## bcc W(110) / 4 atomic planes of hcp Ti(0001) / fcc Cu(111) junction, bottom-to-top order, 10:9:12 commensurate interface supercell (surface cells per layer), max. strain 2.2%, layer-to-layer twist of close-packed rows 0°, then 29°
RPBE results
remark: the same calculation in r2SCAN missed its lab check; an idealized interface
work of adhesion (between the lower W and the Ti): 4.46 J/m²
work of adhesion W_ad at the Ti/upper Cu interface: 2.70 J m⁻²

## Zr adatom on Al-terminated L12 Al3Zr(110), ideal surface with the energetically preferred termination
RPBE + transition-state theory with r2SCAN vibrations results
remark: the same calculation in r2SCAN missed its lab check on pure metals' adatoms
log₁₀(D_∥ / cm² s⁻¹) of the defect at 300 °C, parallel to [001]: -10.8
log10 of the surface mass-transport diffusivity δD (cm³/s) at 100 °C along [001], stoichiometric crystal: -35.7
log10 of the surface mass-transport diffusivity δD (cm³/s) at 300 °C along [001], stoichiometric crystal: -26.4
log10 of the surface mass-transport diffusivity δD (cm³/s) at 400 °C along [001], stoichiometric crystal: -23.9